Calculated properties

[r2SCAN+rVV10] triclinic Bi1 Mo1 O3 (#1): crystallographic density Dx = 7.61 g cm⁻³, decomposition energy (negative if stable) = 59 meV/atom, cohesive energy (E_coh) = 5.14 eV per atom, N(EF) = 0.22 per eV per atom